Computed values

| Formula | Space group | System | Method | Orientationally averaged effective hole mass (harmonic average) [m_0] | E_strain [meV per atom] | Mean in-plane normal stress in the tension-positive convention [GPa] |
|---|---|---|---|---|---|---|
| Ag2TaNbO6 | R3 | +2% biaxial strain in (0001), no Poisson relaxation | PBEsol | 1.905 | 9.956 | 6.704 |